(100)-oriented Ta₄FeCo surface [#97], film 12.1 angstroms in thickness by EAM (force field) => surface energy 2.51 J/m²
RhCu₈ [#139] by r2SCAN+SOC => density of states within about 0.4 eV of the Fermi level 0.447 states/eV per atom
SrMgPt2Si2 [P-3m1], (11-20) surface, 8.5 Å film by DFT-HSE06 (remark: doubtful: it includes the strain energy of another functional's geometry) => surface energy 1.07 J/m²
CsBC₄N₄ [#88], neutral cesium monovacancy, 40-site supercell, all Δμ = 0 relative to the elemental phases by DFT-r2SCAN => defect formation energy 7.80 eV
Ca₂AuZn₄Si₃ [#115], neutral gold self-interstitial, 30-site supercell, all Δμ = 0 relative to the elemental phases by DFT-PBEsol => defect formation energy 1.09 eV
Ba2CdB2O6 [C2/m], (100) surface, 12.7 Å film by HSE03 => electron affinity 1.07 eV
(001)-oriented Ti₂ZnO surface [#63], film 4.1 angstroms in thickness by DFT-HSE06 => density of states within about 0.2 eV of the Fermi level 0.657 states/eV per atom
TiAgCuAl₉ [#99], neutral aluminum monovacancy (next to 2 Ag, 8 Al and 2 Cu), 24-site supercell by DFT-PBEsol => density of states within about 0.4 eV of the Fermi level 0.424 states/eV per atom
TaWMo₂N₄ [#5], neutral molybdenum monovacancy (site 2 of 2), 24-site supercell by HSEsol => density of states within about 0.4 eV of the Fermi level 0.232 states/eV per atom
(100)-oriented Fe₂Zr₂CSi₂ surface [#12], film 11.9 angstroms in thickness by DFT-PBEsol => net moment 0.19 μB per atom
Au2Cu3InSn6 [R-3], (11-20) surface, 3.7 Å film by DFT-HSE06 (remark: doubtful: it includes the strain energy of another functional's geometry) => surface energy 0.50 J/m²
Cs₄BeP₂ [#166], neutral beryllium monovacancy, 28-site supercell, all Δμ = 0 relative to the elemental phases by LAK (remark: doubtful: it includes the strain energy of another functional's geometry) => defect formation energy 1.62 eV